DFT results

Compound; Space group; Functional; Remark; ω_max(Γ) [cm-1]
LaCuAl2Ga; I4mm; DFT-r2SCAN; without LO-TO splitting; 290
Ag2PtF6; R-3; DFT-r2SCAN; without LO-TO splitting; 573